Calculated properties

[B2GP-PLYP-D3(BJ)//ωB97X-D3(BJ)] gaseous TiCl(OH), name: chloro(hydroxo)titanium (remark: not checked against measurements): vertical ionisation energy (VIE) = 7.68 eV, first adiabatic ionization energy = 7.44 eV
[PBE0-D3(BJ)//ωB97X-D3(BJ)] gaseous SiCl(NCO), name: chloro(isocyanato)silicon (remark: not checked against measurements): vertical ionisation energy (VIE) = 9.68 eV, first adiabatic ionization energy = 9.20 eV, EA_vert = 1.06 eV, adiabatic electron affinity = 1.33 eV, VDE of the anion = 1.58 eV
[r2SCAN-D4//ωB97X-D3(BJ)] gaseous HfCl2(NMe2)2, name: dichlorobis(dimethylamido)hafnium (remark: not checked against measurements): vertical ionisation energy (VIE) = 8.09 eV, first adiabatic ionization energy = 7.51 eV, adiabatic electron affinity = 0.18 eV, VDE of the anion = 1.18 eV
[B2GP-PLYP-D3(BJ)//ωB97X-D3(BJ)] gaseous WHF2, name: difluorohydridotungsten (remark: not checked against measurements; a ground state's spin is unsure): vertical ionisation energy (VIE) = 8.64 eV, first adiabatic ionization energy = 8.14 eV, EA_vert = 0.91 eV, adiabatic electron affinity = 1.17 eV, VDE of the anion = 1.65 eV
[ωB97M-V//ωB97X-D3(BJ)] gaseous Ru(CO)3(tBu-dad), name: tricarbonyl(1,4-di-tert-butyl-1,4-diazabutadiene)ruthenium (remark: not checked against measurements): vertical ionisation energy (VIE) = 6.19 eV, first adiabatic ionization energy = 5.85 eV, EA_vert = 0.70 eV, adiabatic electron affinity = 1.24 eV, VDE of the anion = 1.59 eV
[CCSD(T)//ωB97X-D3(BJ)] gaseous SrMe2, name: dimethylstrontium (remark: not checked against measurements): vertical ionisation energy (VIE) = 7.13 eV, first adiabatic ionization energy = 6.64 eV, EA_vert = 0.66 eV, adiabatic electron affinity = 0.74 eV, VDE of the anion = 0.75 eV
[PBE0-D3(BJ)//ωB97X-D3(BJ)] gaseous Ir(MeCp)(C2H4)2, name: bis(ethylene)(methylcyclopentadienyl)iridium (remark: not checked against measurements): vertical ionisation energy (VIE) = 7.33 eV, first adiabatic ionization energy = 6.83 eV
[B2GP-PLYP-D3(BJ)//ωB97X-D3(BJ)] gaseous Co(CO)3(NO), name: tricarbonyl(nitrosyl)cobalt: vertical ionisation energy (VIE) = 8.23 eV
[CCSD(T)//ωB97X-D3(BJ)] gaseous CFI, name: fluoroiodomethylene: vertical ionisation energy (VIE) = 9.80 eV, first adiabatic ionization energy = 9.31 eV
[r2SCAN-D4//ωB97X-D3(BJ)] gaseous PH2Ph, name: phenylphosphine (remark: not checked against measurements): vertical ionisation energy (VIE) = 8.94 eV, first adiabatic ionization energy = 8.04 eV
[PBE0-D3(BJ)//ωB97X-D3(BJ)] gaseous Si(NEtMe)(OMe)3, name: (ethylmethylamino)trimethoxysilane (remark: not checked against measurements): vertical ionisation energy (VIE) = 8.12 eV, first adiabatic ionization energy = 7.44 eV
[PBE0-D3(BJ)//ωB97X-D3(BJ)] gaseous OsS2, name: osmium disulfide (remark: not checked against measurements): vertical ionisation energy (VIE) = 8.76 eV, first adiabatic ionization energy = 8.67 eV, EA_vert = 2.51 eV, adiabatic electron affinity = 2.84 eV
[CCSD(T)//ωB97X-D3(BJ)] gaseous W(NH3), name: amminetungsten (remark: not checked against measurements): vertical ionisation energy (VIE) = 6.05 eV, first adiabatic ionization energy = 6.06 eV, adiabatic electron affinity for forming the anion as weakly bound fragments = 0.25 eV, vertical detachment energy of the anion (weakly bound fragments) = 1.28 eV
[PBE0-D3(BJ)//ωB97X-D3(BJ)] gaseous iPr-amd, name: the neutral radical of the N,N'-diisopropylacetamidinato ligand (remark: not checked against measurements): vertical ionisation energy (VIE) = 8.64 eV, adiabatic ionization potential with rearrangement of the cation = 5.58 eV, EA_vert = 1.62 eV, VDE of the anion = 1.90 eV
[PBE0-D3(BJ)//ωB97X-D3(BJ)] gaseous RuO2I, name: iododioxoruthenium (remark: not checked against measurements): vertical ionisation energy (VIE) = 9.72 eV, adiabatic electron affinity = 3.33 eV
[r2SCAN-D4//ωB97X-D3(BJ)] gaseous Mo(N2), name: (dinitrogen)molybdenum: vertical ionisation energy (VIE) = 7.43 eV
[r2SCAN-D4//ωB97X-D3(BJ)] gaseous Si(iPr)Cl3, name: trichloro(isopropyl)silane (remark: not checked against measurements): vertical ionisation energy (VIE) = 10.19 eV, first adiabatic ionization energy = 9.38 eV, VDE of the anion = 2.48 eV
[r2SCAN-D4//ωB97X-D3(BJ)] gaseous LaBr2, name: lanthanum dibromide: vertical ionisation energy (VIE) = 6.01 eV
[CCSD(T)//ωB97X-D3(BJ)] gaseous La(SH), name: (sulfanyl)lanthanum (remark: not checked against measurements; not a one-electron transition, so may not be a spectrum's first strong band): vertical ionisation energy (VIE) = 5.70 eV
[CCSD(T)//ωB97X-D3(BJ)] gaseous SiH2(OSiMe3), name: dihydrido(trimethylsiloxo)silicon (remark: not checked against measurements): vertical ionisation energy (VIE) = 7.86 eV, first adiabatic ionization energy = 6.67 eV, EA_vert = 0.59 eV, adiabatic electron affinity = 1.34 eV, VDE of the anion = 2.11 eV
[B2GP-PLYP-D3(BJ)//ωB97X-D3(BJ)] gaseous CO, name: carbon monoxide: vertical ionisation energy (VIE) = 14.03 eV, first adiabatic ionization energy = 14.03 eV
[PBE0-D3(BJ)//ωB97X-D3(BJ)] gaseous CH2FCHF, name: 1,2-difluoroethyl radical (remark: not checked against measurements): vertical ionisation energy (VIE) = 9.60 eV, EA_vert = 0.18 eV, adiabatic electron affinity for forming the anion as weakly bound fragments = 1.90 eV, vertical detachment energy of the anion (weakly bound fragments) = 4.02 eV
[B2GP-PLYP-D3(BJ)//ωB97X-D3(BJ)] gaseous BMe(NMe2)2, name: bis(dimethylamino)(methyl)borane: vertical ionisation energy (VIE) = 7.64 eV
[PBE0-D3(BJ)//ωB97X-D3(BJ)] gaseous GeMe(OH)3, name: trihydroxy(methyl)germane (remark: not checked against measurements): vertical ionisation energy (VIE) = 10.60 eV, first adiabatic ionization energy = 10.02 eV
[CCSD(T)//ωB97X-D3(BJ)] gaseous ReF5, name: rhenium pentafluoride (remark: not checked against measurements; a large triples correction): vertical ionisation energy (VIE) = 10.70 eV
[CCSD(T)//ωB97X-D3(BJ)] gaseous AsH2(OEt), name: ethoxyarsine (remark: not checked against measurements): vertical ionisation energy (VIE) = 10.16 eV, first adiabatic ionization energy = 9.09 eV
[ωB97M-V//ωB97X-D3(BJ)] gaseous Ru(dmae)2, name: bis(2-dimethylaminoethoxo)ruthenium (remark: not checked against measurements; a ground state's spin is unsure): vertical ionisation energy (VIE) = 6.15 eV, first adiabatic ionization energy = 5.91 eV, adiabatic electron affinity = 0.21 eV
[B2GP-PLYP-D3(BJ)//ωB97X-D3(BJ)] gaseous MgCl(OtBu), name: (tert-butoxo)chloromagnesium (remark: not checked against measurements): vertical ionisation energy (VIE) = 9.66 eV, first adiabatic ionization energy = 9.05 eV, EA_vert = 0.20 eV, adiabatic electron affinity = 0.74 eV, VDE of the anion = 1.63 eV
[CCSD(T)//ωB97X-D3(BJ)] gaseous Ge(NH2)2, name: diamidogermanium (remark: not checked against measurements): vertical ionisation energy (VIE) = 9.42 eV, first adiabatic ionization energy = 8.73 eV
[PBE0-D3(BJ)//ωB97X-D3(BJ)] gaseous GeH(OH), name: hydrido(hydroxo)germanium (remark: not checked against measurements): vertical ionisation energy (VIE) = 9.23 eV, first adiabatic ionization energy = 8.94 eV, EA_vert = 0.46 eV, adiabatic electron affinity = 0.64 eV, VDE of the anion = 0.69 eV
[B2GP-PLYP-D3(BJ)//ωB97X-D3(BJ)] gaseous ZnMe(NEt2), name: (diethylamido)(methyl)zinc (remark: not checked against measurements): vertical ionisation energy (VIE) = 7.40 eV, first adiabatic ionization energy = 7.19 eV
[B2GP-PLYP-D3(BJ)//ωB97X-D3(BJ)] gaseous NMe2Pr, name: N,N-dimethylpropylamine: vertical ionisation energy (VIE) = 8.26 eV, first adiabatic ionization energy = 7.51 eV